Calculated properties

Ba$_{2}$Br$_{2}$Cu$_{3}$O$_{4}$ in I4/mmm / r²SCAN+U / size of the O NMR quadrupolar coupling C$_{Q}$ 5.33 MHz / max. NQR freq. (O) 1.51 MHz / electric field gradient V$_{zz}$ at Br 4.80 ×10²¹ V/m² / Br quadrupolar asymmetry parameter η$_{Q}$ 0.00 / size of the Br NMR quadrupolar coupling C$_{Q}$ 35.9 MHz / max. NQR freq. (Br) 17.9 MHz
CrNb$_{3}$S$_{6}$ in P6$_{3}$22 / r²SCAN / avg. Bader charge (Cr) 1.34 e / avg. Bader charge (Nb) 1.54 e / avg. Bader charge (S) -0.99 e